Crystal; Symmetry; System; Method; Remark; Result
Pt5S4Se5Te; P3m1; neutral Se-on-S antisite (site 2 of 4), 45-atom cell, from the pure elements; HSE06+D3(BJ); doubtful: it includes the strain energy of another functional's geometry; defect formation energy -0.03 eV
Ti3TaN; Pm-3m; -; r2SCAN+SOC; -; calculated band gap 0.00 eV
Li2SrAg2P2; R-3m; S substituting for P, 1 in 8; HSE06 hybrid DFT; doubtful: it includes the strain energy of another functional's geometry; substitution energy -0.31 eV
tetragonal HfPtPdCu; I-4m2, No. 119; neutral copper-on-platinum antisite (CuPt), 32-atom cell, chemical potentials of the pure elements; HSE06 hybrid DFT; doubtful: it includes the strain energy of another functional's geometry; defect formation energy 1.89 eV
tetragonal MnAlSi; P4/nmm, No. 129; gallium at the aluminum position (GaAl), 1/8 substitution; r2SCAN meta-GGA; -; "lattice constant a 3.787 Å; lattice constant c 5.834 Å; mean distance from the doped site to its 9 nearest neighbours 2.643 Å; change in volume per atom 0.096 %"
orthorhombic Zr2TiGeO8; C222, No. 21; vanadium at the titanium position, 1/4 substitution; r2SCAN meta-GGA; -; "lattice constant a 5.464 Å; lattice constant b 10.14 Å; lattice constant c 5.464 Å; mean distance from the doped site to its 6 nearest neighbours 1.957 Å; change in volume per atom 0.028 %"
Hf5Te4; I4/m; -; MVS; -; density of states within about 0.4 eV of the Fermi level 0.548 states/eV per atom
trigonal Ti2Se3; P-31c, No. 163; -; r2SCAN meta-GGA; -; density of states within about 0.4 eV of the Fermi level 0.653 states/eV per atom
cubic RbKCl2(110); Fm-3m, No. 225; slab thickness = 8.1 Å; DFT (PBEsol); -; electron affinity 1.25 eV
Ba3SrNb2O9; P-3m1; Sn substituting for Nb, 1 in 4; HSE06 hybrid DFT; doubtful: it includes the strain energy of another functional's geometry; substitution energy 7.15 eV
rhombohedral Sc3In3AlN7; R3m, No. 160; neutral vacancy on the nitrogen sublattice (VN) (site 3 of 7), 42-atom cell, chemical potentials of the pure elements; PET-MAD-S 1.6 (machine-learned potential); -; defect formation energy 4.31 eV
monoclinic Ti5FeN6(010); C2/m, No. 12; slab thickness = 8.9 Å; HSE06 hybrid DFT; not the ground state; net moment 0.29 μB/atom